{"compound": "monoclinic ZrO2", "space_group": "P21/c", "system": "interstitial H next to interstitial H, charge +1, spin 1/2, about C1 symmetry, nucleus: Zr with 7 O at 2.07 to 2.27 Å, 3.25 Å from the atom with the most spin", "method": "r²SCAN on HSE06 geometries", "remark": "hardly checked against measurements for such a metal; this charge is never the stable one; the orbital term is left out, and may be large; the isotropic part lacks core polarization; in a test radical the isotropic part was over 25% off the all-electron value", "anisotropic component (A∥ − A_iso)/2 of the ⁹¹Zr hyperfine tensor [MHz]": -5.15}